## an As dangling bond (backed by one As, one Ga and one In) with added OH near the interface of Al2O3 on As-terminated In0.5Ga0.5As(001), 1.3 Å into the In0.5Ga0.5As from interface 2, the lower As-terminated (001) face of In0.5Ga0.5As against Al2O3
TASK results
remark: one site in one model; one charge is only metastable; a lower structure may be missing; the passivant also bonds to other atoms; the passivant doesn't stay bonded at the defect; the defect moves or rebonds away from this site; its depth differs with its charge; the same calculation in HSE06 missed its lab check
defect transition level (0/-2) above E_V of In0.5Ga0.5As: -0.12 eV